Computed values

ωB97X gives CuAgZnSnS<sub>4</sub> in I-4 a Cu<sub>2</sub>ZnSnS<sub>4</sub>–Ag<sub>2</sub>ZnSnS<sub>4</sub> mixing energy (I-42m endmembers as reference) of 8.847 meV/atom.